Computed values

InAu4Ti3 (space group P4/mmm)
functional: r²SCAN
formation energy: -0.39 eV per atom

CoAgS2 (space group P63/mmc)
functional: r²SCAN
formation energy: -0.40 eV per atom

TiPtZn (space group Cmcm)
functional: r²SCAN
formation energy: -0.79 eV per atom

spinel Cr2HgSe4
functional: r²SCAN
formation energy: -0.70 eV per atom

Zr6NbZn (space group Fmmm)
functional: r²SCAN
formation energy: 0.04 eV per atom

K3TcH8 (space group I-42m)
functional: r²SCAN
formation energy: -0.31 eV per atom

K2Ca2(SO4)3 (space group P212121)
functional: r²SCAN
formation energy: -2.26 eV per atom

ScNi15Zn4 (space group P4/mmm)
functional: r²SCAN
formation energy: -0.15 eV per atom

AlCuNiZr (space group P-3m1)
functional: r²SCAN
formation energy: -0.52 eV per atom

Pd4TiSr2Sb3 (space group P-4m2)
functional: r²SCAN
formation energy: -0.80 eV per atom

Hf2Ti4Ga3C3 (space group C2/c)
functional: r²SCAN
formation energy: -0.86 eV per atom

CeTeSe (space group Immm)
functional: r²SCAN+rVV10
formation energy: -1.75 eV per atom